the gas-phase dissociative ionization e⁻ + TeH(NHMe) → Te(NHMe)⁺ + H + 2 e⁻ was studied in CCSD(T)//ωB97X-D3(BJ) (remark: not checked against measurements; a ground state's spin is unsure), where its thermochemical threshold energy at 0 K equals 10.25 eV.
Within B2GP-PLYP-D3(BJ)//ωB97X-D3(BJ), the fragmentation of gaseous Fe(OH) into Fe⁻ and OH upon electron attachment (remark: not checked against measurements; a ground state's spin is unsure) is found to have a thermochemical threshold energy at 0 K of 3.27 eV.
the gas-phase ion-pair process e⁻ + SnCl(NH2)2 → SnCl(NH2)⁺ + NH2⁻ + e⁻ was studied in CCSD(T)//ωB97X-D3(BJ) (remark: not checked against measurements), where its thermochemical threshold energy at 0 K equals 9.53 eV.
Within ωB97M-V//ωB97X-D3(BJ), the gas-phase dissociative ionization e⁻ + Sn(tBu) → Sn⁺ + tBu + 2 e⁻ (remark: not checked against measurements) is found to have a thermochemical threshold energy at 0 K of 8.79 eV.
Within B2GP-PLYP-D3(BJ)//ωB97X-D3(BJ), ion-pair production in the gas phase (e + GeF4 → GeF3⁺ + F⁻ + e) (remark: not checked against measurements) is found to have a thermochemical threshold energy at 0 K of 12.01 eV.
Within B2GP-PLYP-D3(BJ)//ωB97X-D3(BJ), the IrCl4 + O⁺ + 2e⁻ channel in the electron ionization of gas-phase IrOCl4 (remark: not checked against measurements) is found to have a thermochemical threshold energy at 0 K of 16.92 eV.
Within PBE0-D3(BJ)//ωB97X-D3(BJ), the gas-phase dissociative ionization e⁻ + TeMe(NHMe) → TeMe + NHMe⁺ (rearranged) + 2 e⁻ (remark: not checked against measurements) is found to have a thermochemical threshold energy at 0 K of 7.96 eV.
the gas-phase dissociative electron attachment e⁻ + Si(OMe)3(OtBu) → Si(OMe)2(OtBu)⁻ + OCH3 was studied in ωB97M-V//ωB97X-D3(BJ) (remark: not checked against measurements), where its thermochemical threshold energy at 0 K equals 3.87 eV.
Within r2SCAN-D4//ωB97X-D3(BJ), electron-impact cracking of VO(NH2) gas to V(NH2)⁺ + O + 2e⁻ (remark: not checked against measurements) is found to have a thermochemical threshold energy at 0 K of 13.03 eV.
the gas-phase ion-pair process e⁻ + SiH3(OH) → SiH3⁺ + OH⁻ + e⁻ was studied in CCSD(T)//ωB97X-D3(BJ) (remark: not checked against measurements), where its thermochemical threshold energy at 0 K equals 11.56 eV.
Within CCSD(T)//ωB97X-D3(BJ), dissociative electron attachment to gas-phase OsI4 yielding OsI3⁻ + I (remark: not checked against measurements; a large triples correction) is found to have a thermochemical threshold energy at 0 K of -1.13 eV.
Within CCSD(T)//ωB97X-D3(BJ), ion-pair production in the gas phase (e + TaH2F → TaHF⁺ + H⁻ + e) (remark: not checked against measurements) is found to have a thermochemical threshold energy at 0 K of 10.14 eV.